First-principles data

| Crystal | Space group | Theory | Average Cs Bader charge [e] | Average K Bader charge [e] | Average Mg Bader charge [e] | Average F Bader charge [e] |
|---|---|---|---|---|---|---|
| Mg₃KCs₄F₁₂ | Im-3m, No. 229 | r2SCAN | 0.92 | 0.88 | 1.80 | -0.83 |